Q: What does ωB97M-V/SMD//B3LYP-D4 with no outer waters give for aqueous [Ta(C7H5O2)(OH)4(H2O)] (distorted octahedral, singlet, ligand bound by 1 carboxyl O; ligand, in any protonation state: benzoate)?
A: The IAO net charge q(Ta) is 1.99 e, the intrinsic atomic orbital charge on the benzoate ligand is -0.55 e, the mean IAO partial charge on the OH ligands is -0.39 e, the net IAO charge on the coordinated water molecule is 0.10 e and the q$_{IAO}$(most positive H) is 0.430 e.

Task: estimate the ωB97M-V/SMD//B3LYP-D4 with no outer waters result for [TaOF$_{4}$(OH)]²⁻(aq) (octahedral, singlet).
Answer: IAO net charge q(Ta) 2.00 e, mean IAO partial charge on the F ligands -0.64 e, net IAO charge on coordinated hydroxide -0.51 e, IAO charge on the oxo ligand -0.92 e and q$_{IAO}$(most positive H) 0.390 e